Calculated properties

PBEsol on rescaled r²SCAN geometries predicts that brittle cleavage along a (111) sheet of Nb solutes occupying Co lattice sites in cubic CoSi2 (space group Fm-3m) (fluorite-type structure, 2.05 Nb per nm² or 1 per 4 primitive cells of the plane, neutral cell, cut between atomic planes 1.53 Å apart, with Si outermost on both sides) (remark: not checked against measurements) has a change in the relaxed work of separation per Nb atom (its segregation energy from the crystal to the new surface, negative if it embrittles) of -1.13 eV, a relative change in the relaxed work of separation (from the pure crystal's) of -10.8 % and a relaxed work of separation (both faces together) of 3.05 J/m².